{"formula": "Eu4B4O11F2", "sg": "C2/c", "xc": "r2SCAN meta-GGA", "bulk over shear modulus": 2.08, "longitudinal sound speed [km/s]": 5.96, "transverse sound speed [km/s]": 3.23, "mean sound speed [km/s]": 3.60, "Debye temperature [K]": 490, "minimum lattice thermal conductivity [W/(m K)]": 1.4}
{"formula": "Y4C2P", "sg": "Cmcm", "xc": "r2SCAN meta-GGA", "bulk over shear modulus": 1.53, "longitudinal sound speed [km/s]": 6.18, "transverse sound speed [km/s]": 3.65, "mean sound speed [km/s]": 4.05, "Debye temperature [K]": 444, "minimum lattice thermal conductivity [W/(m K)]": 1.0}